- amorphous Al2O3 with 7.2 OH per nm², reaction C4H11O3Si* + H* → C4H10 + H2O3Si* at a full inhibitor layer of butyltrihydroxysilane (bound by Si(nBu)(OH)3 + OH* → SiC4H11O3* + H2O; 3.6 per nm²), 1.11 nm² cell: transition-state theory on ωB97M-V//r2SCAN+rVV10 (remark: r2SCAN+rVV10 missed its lab check on layers' densities and losses; a higher saddle may lie on the way; one patch of a glass that a learned potential made; the slab has a lower form) log10 of the net rate per site in s⁻¹, ignoring competing reactions (150 °C) -11.1, log10 of the net rate per site in s⁻¹, ignoring competing reactions (250 °C) -6.5, log10 of the net rate per site in s⁻¹, ignoring competing reactions (350 °C) -3.4, log10 of the net rate per site in s⁻¹, ignoring competing reactions (450 °C) -1.2
- gas-phase reaction Ge(NMe2)(OH)3 → Ge(OH)3 + NMe2: a collision-limit estimate on ωB97M(2)//PBE0-D3(BJ) (remark: not checked against measurements) log10 of an upper bound on the high-pressure rate constant in s⁻¹ (200 °C) -16.1, log10 of an upper bound on the high-pressure rate constant in s⁻¹ (300 °C) -9.9, log10 of an upper bound on the high-pressure rate constant in s⁻¹ (400 °C) -5.5
- MoF2(ads) → MoF(ads) + F(ads) on Mo(110) at a C precoverage of 10.7 nm⁻², periodic surface cell of 1.12 square nanometres: optB88-vdW//rev-vdW-DF2 (remark: this method puts whole depositions too far uphill; the surface itself rearranges; the layer rearranges into a higher form than its reference, and a lower one may exist; the layer rearranges into a lower form than its reference; the layer has a lower arrangement that the search missed; may include a further rebuilding of the surface) reaction energy (each species adsorbed separately) 0.46 eV
- non-crystalline SiO2, reaction Si-O + H2O → Si-OH + H-O of one molecule with one Si-O bond, one bond chosen as representative, 1.62 Å long, coordination 4 O at the attacked Si and 2 Si at the leaving O, angle at that O 128°: r2SCAN+rVV10 (remark: barely checked against measurements; a learned potential made the glass; probably about 0.2 eV too low, to judge by coupled cluster on molecules) transition-state energy (relative to the free gas and the empty glass) 1.12 eV, activation barrier (from the molecule's lowest state beside the bond) 1.53 eV
- amorphous InGaZnO4 of low density (5.24 g/cm³), O atom (bonded to 1 In and 2 Ga; 2.89 Å from the defect) at an O vacancy holding two H (charge 0; as two H on metals; the missing O was bonded to 1 In, 1 Ga and 1 Zn; nearest metals Ga at 1.7 Å, Zn at 1.8 Å, In at 2.7 Å, Zn at 2.8 Å and In at 3.5 Å): HSE06 on r2SCAN geometries (remark: such values missed their lab check; a learned potential made the glass) quadrupole coupling C_Q of ¹⁷O 5.35 MHz
- 4H-silicon carbide, Cr_Si, 4H polytype, neutral defect on the hexagonal Si site with 2 unpaired electrons: r2SCAN + T-matrix (remark: not checked against measurements; leaves out scattering by the defect's spin or reorientation) resonant phonon-scattering frequency 6.6 THz
- Ge dangling bond back-bonded to three O atoms near the GeO2/Ge(001) interface, 3.7 Å into the amorphous GeO2 from interface 2, total charge 0, reaction: Ge• + H2 → Ge-H + H: HISS (remark: one path at one site in one model; not checked against measurements) energy of the initial state relative to the neutral dangling bond alone and H2 in the gas -0.02 eV, energy of the transition state relative to the neutral dangling bond alone and H2 in the gas 1.08 eV, energy of the final state relative to the neutral dangling bond alone and H2 in the gas 0.83 eV, reaction energy from separated reactants to separated products 0.83 eV
- α-aluminum fluoride [No. 167], Cr_Al: r2SCAN with HSE06 band edges (remark: this method missed its lab check on levels) zero phonon line (electron capture at charge +1) 7.87 eV, relaxation energy (electron capture at charge +1) 1.44 eV, mean phonon energy (electron capture at charge +1) 85 meV, lower bound on the Huang Rhys factor (electron capture at charge +1) 17.0, classical barrier to nonradiative capture (electron capture at charge +1) 7.19 eV, emission width at 300 K (electron capture at charge +1) 0.85 eV
- amorphous In-Zn oxide (In:Zn = 1:1), Zn atom (bonded to 5 O; to 4 O without the defect; 3.12 Å from the defect) at an O vacancy holding one H (charge -1; as H on metal; the missing O was bonded to 3 In and 1 Zn; nearest metals In at 1.7 Å, In at 2.3 Å, In at 2.5 Å, In at 2.5 Å and Zn at 3.5 Å): r2SCAN meta-GGA (remark: not checked against measurements; a learned potential made the glass; it may ionize in a larger cell; metals trap two of the electrons, and in HSE06 such forms are almost never as stable as charge +1; without the cell's charged background, about 0.2 eV higher per unit of positive charge; with the core hole its sign may differ) initial-state Zn 1s binding-energy shift (relative to its element's mean in the defect-free film) -0.46 eV, initial-state Zn 1s binding-energy shift (relative to the same atom without the defect) -0.32 eV
- polar orthorhombic (Pca21) ZrO2 with Be on 3.12% of the cation sites and compensating vacancies on 1.56% of the O sites, (001) film at -2% biaxial strain, one quasi-random Zr31BeO63 cell: r2SCAN+rVV10 (remark: not checked against measurements) lattice constant a 5.164 Å, lattice constant b 4.976 Å, lattice constant c 5.143 Å
- rutile-type TiO2 with 2 substitutional Al on the Ti sublattice and 1 vacancy on the O sublattice per 16-formula-unit cell, lowest arrangement found, (110) film at 0% biaxial strain, space group Fmm2: r2SCAN+rVV10 (remark: not checked against measurements; for one orientation of the dopants) share of O in the valence band edge 0.98, share of Ti in the conduction band edge 0.95, share of O in the conduction band edge 0.05
- the reaction CH3CHNCH3* → CH3CNCH3* + H* on Ru(10-11): harmonic transition-state theory on optB88-vdW//rev-vdW-DF2 (remark: the same calculation in rev-vdW-DF2 missed its lab check on barriers) log10 of the forward rate constant in s⁻¹ (200 °C) 13.0, log10 of the forward rate constant in s⁻¹ (300 °C) 13.1, log10 of the forward rate constant in s⁻¹ (400 °C) 13.1, log10 of the backward rate constant in s⁻¹ (300 °C, per site at unit coverages) 6.4, log10 of the reaction probability per collision from the gas (300 °C) 0.0